Calculated properties

harmonic transition-state theory on optB88-vdW//rev-vdW-DF2 run on CuI* → Cu* + I* on θ-CuAl2(001) terminated by Al, Cu-precovered at 21.9 per nm², periodic surface cell of 1.46 square nanometres (remark: the same calculation in rev-vdW-DF2 missed its lab check on clean surfaces' barriers; the surface itself rearranges; the layer rearranges into a lower form than its reference; an adsorbed state may be short-lived; it may split as it lands; the layer has a lower arrangement that the search missed; the barrier may be far too high, as the path may not begin at the reactant's lowest pose; counts from the reactant's rearranged layer; the top may be too high, as its layer is in a higher form than the reactant's; the layer is metastable) finished: 200 °C forward rate constant, log10(k/s⁻¹) = 2.5, 300 °C forward rate constant, log10(k/s⁻¹) = 4.4, 400 °C forward rate constant, log10(k/s⁻¹) = 5.7